Calculated properties

Li₂BaSiSTeSe₂ in Cm / DFT (LDA) / electron effective mass 0.38 mₑ
Cs₂AgAuCl₄F₂ in Fmmm / r²SCAN+D3(BJ) / electron effective mass 0.99 mₑ
Sr₄BiTe₂Br in I4/mmm / AM05 (remark: doubtful) / electron effective mass 0.32 mₑ
Ca₃Bi₃As₂PSeS₂ in P1 / DFT (r2SCAN) / electron effective mass 0.72 mₑ